Calculated properties

Within BLYP, the (110) facet of RhNiZn2 (space group Fm-3m) (6.2 Å film) is found to have a density of states within about 0.2 eV of the Fermi energy of 0.603 states/eV per atom.
LuS2 (space group P2_1/c) was studied in DFT (PBEsol), where its length of lattice vector a equals 7.688 Å, its unit-cell edge length b equals 3.764 Å, its cell parameter along the c axis equals 7.615 Å, its density equals 7.206 g/cc, its avg. NN distance rNN equals 2.521 Å and its β (conventional cell) equals 90.03 °.
In6AsP5 (space group P31m) was studied in PET-OMat-S+D3(BJ) (machine-learned potential), where its isotropic shear modulus μ (Hill approximation) equals 29.71 GPa, its VRH Young's modulus equals 76.80 GPa, its highest Gamma-point phonon wavenumber of the calculated cell equals 331.5 cm⁻¹, its mixing enthalpy with respect to P63mc InP and P63mc InAs equals 2.108 meV/atom, its Poisson's ratio (Hill) equals 0.292 and its empirically predicted hardness HV equals 4.487 GPa.
Within DFT (PBEsol), CoPTe (space group P213) (remark: doubtful) is found to have an ε(0) of 41.
Within DFT (PBEsol), the (001) facet of Pb2CdS3 (space group Immm) (6.1 Å film) is found to have a vacuum work function of 4.3 eV.
Within PET-OMat-S (machine-learned potential), a neutral K vacancy (V_K) in KNa2Au3As2 (space group R-3m) (32-atom cell, from the pure elements) is found to have an E_f of 1.4 eV.
Te at the As position (Te_As) in GaAlPAs (space group Pmm2) (10% Te) was studied in DFT (PBEsol), where its computed largest spacing between adjacent energy levels near the Fermi level equals 1.030 eV and its computed ε(lowest unoccupied) − ε(highest occupied) equals 0.000 eV.
Within r2SCAN meta-GGA, As at the S position (As_S) (site 2 of 2) in ZnIn2S2Se2 (space group P1) (1 in 10) is found to have a computed largest spacing between adjacent energy levels near the Fermi level of 0.867 eV and a computed ε(lowest unoccupied) − ε(highest occupied) of 0.867 eV.
A neutral Pd-on-Ti antisite in TiPdNi4 (space group F-43m) (24-atom cell, from the pure elements) was studied in MACE-MPA-0 (machine-learned potential), where its E_f equals 2.3 eV.
The (100) surface of MgCd4S3Te2 (space group I-4m2) (4.3 Å film) was studied in HSE06 hybrid DFT, where its E_vac − E_VBM equals 5.9 eV.
Within SG4, the (100) surface of Mg6AgAl (space group I4/mmm) (6.7 Å film) is found to have a density of states within about 0.2 eV of the Fermi energy of 0.464 states/eV per atom.
The (10-10) surface of K2Mg2Si2O7 (space group P-31m) (4.4 Å film) was studied in HSE06 hybrid DFT, where its surface energy equals 0.8 J/m2.
A neutral Sn vacancy (V_Sn) in K2CdSn (space group Cmcm) (32-atom cell) was studied in HSE06 hybrid DFT (remark: doubtful: the moment doesn't fit the electron count, so bands are partly filled on this k-mesh), where its computed ε(lowest unoccupied) − ε(highest occupied) equals 0.000 eV, its M_tot per cell equals 0.996 μ_B and its largest on-site spin moment equals 0.046 μ_B.
Within HSE12s, a neutral Sb vacancy (V_Sb) in ErPtSb (space group F-43m) (24-atom cell) (remark: doubtful: the run may have ended in a false, metastable or unconverged electronic or spin state) is found to have a density of states within about 0.4 eV of the Fermi energy of 0.303 states/eV per atom, a spin polarization around the Fermi energy of -58.74 % and a M_tot per cell of 22.2 μ_B.
Within DFT (PBEsol), a neutral N vacancy (V_N) (site 1 of 3) in HfNb5C3N3 (space group P3m1) (48-atom cell, from the pure elements) is found to have an E_f of 3.0 eV.
Within vdW-DF2, Sn at the In position (Sn_In) in Mg3In (space group P6_3/mmc) (1 in 12) (remark: doubtful: it includes the strain energy of another functional's geometry) is found to have a substitutional energy of 0.0 eV.
The (100) facet of SrAc2S2H4 (space group I4/mmm) (8.3 Å film) was studied in r2SCAN meta-GGA, where its electron affinity equals 2.2 eV.
MgCd3Zn2Te4S2 (space group Cm) was studied in DFT (PBEsol), where its effective mass of electrons equals 0.10 m₀.
Within DFT-LDA, Ca3Mn6S2I16 (space group Cm) (middle pair) is found to have a M_tot per cell of 28 μ_B and a largest on-site spin moment of 4.420 μ_B.
N at the O position (N_O) (site 1 of 9) in US2O9 (space group P-1) (1 in 18) was studied in HSE06 hybrid DFT (remark: doubtful), where its computed largest spacing between adjacent energy levels near the Fermi level equals 2.641 eV.
Within SevenNet-l3i5+D3(BJ) (machine-learned potential), Cd4OSe2S (space group Pc) is found to have a bulk modulus K of 61 GPa.
The (0001) facet of RhCo3 (space group P6_3/mmc) (6.1 Å film) was studied in r2SCAN meta-GGA (remark: doubtful), where its spin polarization around the Fermi energy equals -62.30 %.
β-CaB2H8 (space group P4_2/m) was studied in AM05, where its computed largest spacing between adjacent energy levels near the Fermi level equals 4.915 eV and its computed ε(lowest unoccupied) − ε(highest occupied) equals 4.915 eV.
Within DFT-LDA, the (100) facet of lanthanum vanadate (space group P4/nbm) (5.7 Å film) (remark: doubtful: it includes the strain energy of another functional's geometry) is found to have a surface energy of 0.7 J/m2.
The (001) facet of Ti3SiC (space group Pnma) (17.6 Å film) was studied in DFT (PBEsol), where its surface energy equals 2.6 J/m2.
The (11-20) facet of OsTlO3 (space group R-3) (5.4 Å film) was studied in DFT (PBEsol), where its surface energy equals 0.5 J/m2.
Within DFT (PBEsol), GaAl4As4Sb (space group C2) is found to have a hole effective mass (harmonic mean over directions) of 0.206 m₀.
Within vdW-DF2, the (001) facet of CoNiSi2 (space group P2_1) (8.8 Å film) (remark: doubtful: it includes the strain energy of another functional's geometry) is found to have a surface energy of 0.6 J/m2.
A neutral Se vacancy (V_Se) (site 1 of 4) in Hf3TaSe8 (space group P-3m1) (36-atom cell) was studied in HSE06+D3(BJ), where its density of states within about 0.4 eV of the Fermi energy equals 0.324 states/eV per atom.
Within r²SCAN+rVV10, the (010) surface of Pb3SnS4 (space group P21/m) (6.2 Å film) is found to have a surface energy of 0.6 J/m2.
A neutral Te antisite on the Mn site (Te_Mn) in Ag2MnGeTe4 (space group I-42m) (32-atom cell) was studied in SOGGA, where its density of states within about 0.4 eV of the Fermi energy equals 0.329 states/eV per atom, its spin polarization around the Fermi energy equals 4.18 %, its M_tot per cell equals 12.86 μ_B and its largest on-site spin moment equals 3.913 μ_B.
Within DFT-LDA, Mn at the Fe position (Mn_Fe) (site 2 of 4) in Fe7Co (space group P-6m2) (14.3% Mn) (remark: doubtful: the cells may be in different spin or electronic states, so their differences needn't come from the stated change) is found to have a density of states within about 0.4 eV of the Fermi energy of 1.312 states/eV per atom.